Simulation summary

compound & space group & system & theory & remark & result \\
\hline
non-crystalline In-Zn oxide of metal composition In:Zn = 2:1 & - & In atom (neighbours O at 2.12, 2.14, 2.14, 2.14 and 2.18 Å; nearest metal Zn at 3.18 Å; 4.81 Å from the defect) at an O vacancy holding one H (charge 0; as H on metal; the missing O was bonded to 2 In and 1 Zn; nearest metals In at 2.0 Å, In at 2.0 Å, Zn at 3.0 Å, Zn at 3.3 Å and In at 3.7 Å) & HSE06 on r2SCAN geometries & not checked against measurements; a learned potential made the glass; it may ionize in a larger cell; this method's Ga and In couplings were 30 to 70% too small in two measured radicals; the isotropic part lacks core polarization; this form is never the stable one in HSE06 & ¹¹⁵In Fermi contact hyperfine coupling 62.0 MHz; ¹¹⁵In hyperfine coupling tensor principal component (smallest in magnitude) 61.2 MHz; A$_{mid}$(¹¹⁵In) (hyperfine principal value of intermediate magnitude) 61.6 MHz; ¹¹⁵In HFCC (largest-magnitude principal component) 63.3 MHz \\
gaseous WO2(NH2)2 & - & - & PBE0-D3(BJ) & - & electric dipole moment 4.36 D; HOMO level -7.86 eV; calculated HOMO/LUMO gap, ΔE$_H$-L 6.67 eV; zero-point correction 150.2 kJ mol⁻¹; S°(298 K) 348 J/(mol K); ω of the strongest IR band (harmonic) 405 cm^-1 \\
SiC & F-43m & tensile axis ∥ [110], all other σ$_{ij}$ = 0 & DFT-r2SCAN & on a k-mesh that may miss the band edges & calculated bandgap under a tensile strain of 0% 1.72 eV; calculated bandgap under a tensile strain of 1% 1.63 eV; calculated bandgap under a tensile strain of 2.5% 1.48 eV; calculated bandgap under a tensile strain of 5% 1.21 eV; calculated bandgap under a tensile strain of 7.5% 0.93 eV; calculated bandgap under a tensile strain of 10% 0.65 eV \\
Y-doped, O-deficient Pca2_1 HfO$_2$ with Y on 6.25% of cation sites and O vacancies on 1.56% (charge-compensating) plus 1.56% (uncompensated) of the O sites & - & unstressed, a single quasi-random Hf$_{30}$Y$_2$O$_{62}$ supercell, uniform P reversal in which polar and spacer layers trade places & DFT (LDA) & not checked against measurements & ferroelectric switching barrier 56.5 meV per formula unit; ΔE(reversed − initial), same dopant site occupancy 8.6 meV per formula unit; spontaneous polarization P$_s$ (half the switched charge along c) 55.3 μC/cm² \\
InAl7N8 & Cm & interstitial W, an ordered alloy & DFT-r2SCAN & the spin is unsure; a lower state may be missing & μ_W in the PAW sphere at defect charge state q = +2 1.41 Bohr magnetons; μ_W in the PAW sphere at defect charge state q = +1 0.70 Bohr magnetons \\
beta-Ga$_2$O$_3$ & C2/m & Vac$_{Ga}$, charge -2, spin 1/2, on the Ga site with 4 O at a mean 1.84 Å, about Cs symmetry, nucleus: Ga with 6 O at 1.91 to 2.11 Å, 1.98 Å from the atom with the most spin, mean of 2 alike & DD-PBE0 on HSE06 geometries & the state is in doubt & e²qQ/h for ⁶⁹Ga 11.8 MHz; atomic spin population (Voronoi partitioning) -0.007 electrons \\
m-HfO$_2$ & - & W$_{Hf}$ & r2SCAN with HSE06 band edges & - & zero-phonon line for electron capture in charge state +2 2.92 eV; relaxation energy for electron capture in charge state +2 0.81 eV; mean phonon energy of the q → q − 1 electron-capture transition with q = +2 82 meV; lower bound on the Huang–Rhys factor S for electron capture in charge state +2 9.8; classical activation energy for non-radiative electron capture by a centre of charge +2 1.38 eV; full width at half maximum of the emission band at room temperature for electron capture at charge +2 0.63 eV \\
gaseous Co(OAc)2 & - & name: bis(acetato)cobalt & ωB97M-V//ωB97X-D3(BJ) & not checked against measurements; an electronic state is unsure & vertical ionization energy 9.73 eV \\
HNiPr$_2$ on the (101) face of low-cristobalite SiO$_2$ bearing 4.9 single silanol groups per nm² & - & not dissociated, surface concentration 0.61E14 cm-2 & ωB97M-V//r2SCAN+rVV10 & the same calculation in r2SCAN+rVV10 missed its lab check & adsorption energy (negative if bound) -0.98 eV \\
clean tungsten (110) surface & - & ordered monolayer of the thiol C6H6S (R-SH → RS* + ½ H2, R = phenyl), coverage 3.54 molecules nm⁻², 1 per surface cell & rev-vdW-DF2 & this kind of calculation missed its lab check; such changes were mostly too negative & work function shift ΔΦ on coating -1.42 eV \\
amorphous Al$_2$O$_3$ with 7.2 OH/nm² & - & reaction triazole* → triazole at a full inhibitor layer of 1,2,4-triazole (bound by triazole + OH* → C2H2N3* + H2O; 2.7 per nm²), cell footprint 1.11 nm² & r2SCAN+rVV10 & one patch of a glass that a learned potential made; the saddle may be that of another motion; the slab has a lower form & Bader charge of the reacting Al atom at the transition state 2.58 e; Bader charge of the reacting N atom at the transition state -0.77 e \\
gas-phase reaction Te(SiMe3)2 + H2O → Te(SiMe3)(OH) + SiHMe3 & - & - & ωB97M-V//PBE0-D3(BJ) & not checked against measurements; the barrier from the reactants' complex may be much higher & ΔH‡ (298 K), one step, relative to separated reactants 311.4 kJ mol⁻¹; G$_{TS}$ − ΣG(separated reactants) at 298 K and 1 bar, one step 351 kJ mol⁻¹; G$_{TS}$ − ΣG(separated reactants) at 500 K and 1 bar, one step 379 kJ mol⁻¹; G$_{TS}$ − ΣG(separated reactants) at 700 K and 1 bar, one step 408 kJ mol⁻¹ \\
h-BN on monolayer MoS2 & - & S atom (bonded to 3 Mo at 2.39 Å; 1.5 Å into the monolayer MoS2 from the interface) in a stack & HSE06 ΔSCF on HSE06+D3(BJ) geometries & atoms' shifts narrowly missed their lab check; one small model of the interface & core-level S 2p binding-energy shift (relative to the mean line inside the monolayer MoS2) 0.00 eV \\
a-InGaZnO$_4$ (low density, 5.24 g/cc) & - & Zn atom (bonded to 4 O; 3.01 Å from the defect) at interstitial H (charge -1; as H on metal; nearest metals In at 1.7 Å, Ga at 2.7 Å, Zn at 3.0 Å, Zn at 3.3 Å and Ga at 3.5 Å) & DFT-r2SCAN & not checked against measurements; a learned potential made the glass; usually not the lowest form at this charge; without the cell's charged background, about 0.2 eV higher per unit of positive charge; with the core hole its sign may differ & Zn 1s BE shift (initial state only) vs. mean Zn BE of the defect-free film 0.27 eV; initial-state contribution to the Zn 1s binding energy shift, referenced to the same atom with no defect present 0.09 eV \\
tetragonal Mo$_5$Si$_3$ & - & structure optimized with r2SCAN & PBEsol + Boltzmann transport with a constant mean free path & the same calculation in r2SCAN missed its lab check & low-field Hall coefficient R$_0$ for H ∥ a at T = 295 K -3.08 ×10⁻¹⁰ m³/C; low-field ordinary R$_H$ (295 K, H ∥ c) -0.097 ×10⁻¹⁰ m³/C; orientation-averaged normal Hall coefficient at 295 K (low field, negative for n-type conduction) -2.08 ×10⁻¹⁰ m³/C \\
reaction SiH3SiH2* → SiH3* + SiH2* on Si/Ti-terminated C54-TiSi2(131) (axes a < b < c) & - & - & harmonic transition-state theory on RPBE//rev-vdW-DF2 & an adsorbate has partly split & log₁₀ of the forward rate constant k$_f$ (s⁻¹) at 200 °C 11.9; log₁₀ of the forward rate constant k$_f$ (s⁻¹) at 300 °C 12.1; log₁₀ of the forward rate constant k$_f$ (s⁻¹) at 400 °C 12.2 \\
α-As2Te3 & C2/m & Ru on As's site, on the 4i site with 6 Te neighbours at a mean 2.87 Å & r2SCAN+rVV10 with HSE06 band edges & this method missed its lab check on levels & zero-phonon line for electron capture in charge state 0 0.42 eV; relaxation energy for electron capture in charge state 0 0.07 eV; full width at half maximum of the emission band at room temperature for electron capture at charge 0 0.14 eV \\
the reaction CCCC* → 2 C2* on Al-terminated RuAl(100) & - & - & rev-vdW-DF2 & this method missed its lab check & activation energy from the adsorbed reactant 0.58 eV \\
TiO$_2$ (rutile) & - & (101)-oriented film, in-plane lattice fixed to that of WO$_2$, space group P1, axes as in undistorted rutile, single-domain state at 0 K, strain held fixed & DFT (LDA) & the same calculation in r2SCAN+rVV10 missed its lab check; undoped rutile TiO2 comes out much too soft & out-of-plane dielectric constant between fields of ±1 MV/cm 113; P$_{ind}$ normal to the film (E = 1 MV/cm, stiffer sense) 9.87 μC/cm²; out-of-plane energy storage density at 1 MV/cm (stiffer polarity) 4.94 J/cm³ \\
cyclo[CH(SiCl$_3$)CHCHCHCH](ads) on NiSi(111), Ni/Si-terminated & - & - & rev-vdW-DF2 & this method missed its lab check & adsorption energy E$_{ads}$ (negative = bound) -1.94 eV; formation energy relative to HCl(g), SiH$_4$(g), CH$_4$(g) and H$_2$(g) 1.50 eV \\
gas-phase dissociative ionization e⁻ + AlF3(NHMe2) → AlF3 + HNMe2⁺ + 2 e⁻ & - & - & PBE0-D3(BJ)//ωB97X-D3(BJ) & not checked against measurements & thermochemical threshold E$_{th}$(0 K) 9.96 eV \\
aqueous cleavage of the Sn-O bond of Sn(OH)3-OSn(OH)2CH3 (a cluster model of a tin-oxo resist) by HF2⁻ & - & 3 additional explicit waters, etchant concentration 1 mol/L, via initial coordination of the entering group to the metal & ωB97M-V/C-PCM//B3LYP-D4 & this method missed its lab check; includes the metal's uptake of water; the metal may hold too few waters; forms with a further bridge, which can be much lower, were left out & reactant-complex free energy at 25 °C, referenced to the free reactants -22.9 kJ mol⁻¹; ΔG at 25 °C from the separated reactants to the first transition state (Sn–F bond formation with hydrogen transfer) -3.0 kJ mol⁻¹; Gibbs free energy change from the separated reactants to the bond-intact intermediate bearing a new non-water ligand on the metal center at 25 °C -73.8 kJ mol⁻¹; free energy of the second transition state (Sn–O bond breaking) relative to the isolated reactants at 25 °C -32.5 kJ mol⁻¹; ΔG(separated reactants → product complex) at 25 °C -92.9 kJ mol⁻¹ \\
the product complex of the gas-phase ligand exchange Ni(CH2CHCH2)Cp + SiH2Cl2 → NiCpCl + SiH2ClCH2CHCH2 & - & singlet & PW6B95-D3(BJ)//ωB97X-D3(BJ) & not checked against measurements & ΔH(298 K) relative to separated reactants -18.6 kJ mol⁻¹ \\
the gas-phase dissociation SbEt → Sb + C2H5 & - & - & PBE0-D3(BJ)//ωB97X-D3(BJ) & not checked against measurements & bond dissociation energy (BDE) at 0 K 1.93 eV \\
clean TiN(100) & - & MoOCl4 adsorbed on a full inhibitor layer of butanal (bound by butanal → C4H7O* + ½ H2; 5.6 per nm²), less one molecule per cell,, cell footprint 1.78 nm² & transition-state theory on r2SCAN+rVV10 & not checked against measurements; its electronic state is in doubt; the adsorbed precursor is ionized, so this holds only at about one per cell; with estimated vibrations & Arrhenius desorption activation energy of the intact molecule at 400 °C 1.66 eV; log10 of the prefactor of molecular desorption in s⁻¹ at 400 °C 16.6; log10 of the molecular desorption rate constant in s⁻¹ at 250 °C 0.5; log10 of the molecular desorption rate constant in s⁻¹ at 400 °C 4.1; log10 of the molecular desorption rate constant in s⁻¹ at 550 °C 6.4 \\
hydrogen solute at the Σ3[1-10](111) symmetrical tilt grain boundary in body-centered cubic molybdenum & - & A = 0.69 nm² per solute & DFT-r2SCAN & not checked against measurements & surface segregation energy from an interstitial site in bulk Mo, solute at its most stable site on either fracture surface (negative if bound) -1.24 eV \\
P42/nmc-phase ZrO$_2$ whose cation sites are 6.25% Al and whose O sites are 1.56% vacant, the vacancies compensating the dopant & - & in-plane lattice fixed to the polar phase's (001) plane at -1% biaxial strain, most stable orientation of this phase, one Zr$_{30}$Al$_2$O$_{63}$ special quasirandom structure & DFT-r2SCAN & the same calculation in r2SCAN+rVV10 missed its lab check & mean static k value at fixed strain 41.6; static ε$_{zz}$ at fixed strain, z along the film normal and the fourfold axis normal to z 54.2; minimum principal value of the static relative permittivity tensor at fixed strain 18.9; median principal value of the static relative permittivity tensor, constant strain 51.1; maximum principal static dielectric constant, strain-clamped 54.8 \\
O vacancy that has trapped two H in amorphous In–Zn oxide of composition In:Zn = 1:3 & - & averaged over sites & HSE06 (relaxed in HSE06) & a learned potential made the glass; not checked against measurements; the RPA puts such levels lower in energy & (0/2+) defect level below the bottom of the conduction band -0.78 eV; depth of the ε(+2/0) transition level below the CBM, after any downhill hop at each charge -0.70 eV \\
gaseous Ge(NMe2)2(OH)2 & - & - & PBE0-D3(BJ) & - & R(Ge-N), central atom-ligand 1.799 angstrom; R(Ge-O), central atom-ligand 1.778 angstrom; intrinsic atomic orbital charge on the central Ge 1.49 e; QTAIM charge on the central Ge 2.34 e \\
a-In–Ga–Zn–O with cation ratio In:Ga:Zn = 3:1:2 & - & O atom (bonded to 1 In, 1 Ga and 1 Zn; 2.92 Å from the defect) at an O vacancy holding one H (charge +1; as H on metal; the missing O was bonded to 1 In and 3 Zn; nearest metals Zn at 2.0 Å, In at 2.1 Å, Zn at 2.4 Å, Zn at 2.5 Å and Zn at 3.4 Å) & HSE06 on r2SCAN geometries & such values missed their lab check; a learned potential made the glass & electric quadrupole coupling constant C_Q of the O-17 nucleus 5.81 MHz \\
binding of CO$_3$²⁻ to [Cu(H$_2$O)$_4$]⁺ in water to give [Cu(CO$_3$)(H$_2$O)$_2$]⁻ and 2 H$_2$O & - & ligand, in any protonation state: carbonate & ωB97M-V/C-PCM//B3LYP-D4 with no outer waters & the same calculation in ωB97M-V/SMD missed its lab check & common logarithm of the equilibrium binding constant at 25 °C 18.2 \\
the gas-phase dissociation SiMe2Br → SiMeBr + CH3 & - & - & B2GP-PLYP-D3(BJ)//ωB97X-D3(BJ) & not checked against measurements & bond dissociation energy (BDE) at 0 K 2.40 eV \\